First-principles data

Formula	Symmetry	System	Theory	Remark	Result
ordered TiPdNiIn0.5Al0.5	P-4m2, No. 115	Ag_Pd, 1-in-8 replacement	HSE06	doubtful: it includes the strain energy of another functional's geometry	substitution energy 1.75 eV
ScZrIrAg	F-43m	(110) surface, 7.0 Å film	r²SCAN+SOC	-	specific surface energy 1.39 J m-2
B4InSb5	Cm, No. 8	Al_B (site 2 of 2), 1-in-12 replacement	PBEsol	-	electronic DOS in a window of about ±0.4 eV centered on the Fermi energy 0.119 states/eV per atom
ordered Zr0.625Ti0.375N	P2/m, No. 10	-	HSE06	-	electronic DOS in a window of about ±0.4 eV centered on the Fermi energy 0.310 states/eV per atom